Calculated properties

isolated Mo adatom on Ta(110) whose top layer contains Zr at a fraction of 1/4; transition-state theory on r2SCAN+rVV10 (remark: not checked against measurements; the slab's magnetism may be an artefact; the added element's arrangement is assumed); adatom hop rate per path along the easy diffusion direction at 25 °C: 5.7e-11 s⁻¹; adatom hop rate per path along the easy diffusion direction at 100 °C: 2.3e-06 s⁻¹; adatom hop rate per path along the easy diffusion direction at 250 °C: 0.43 s⁻¹; adatom hop rate per path along the easy diffusion direction at 400 °C: 360 s⁻¹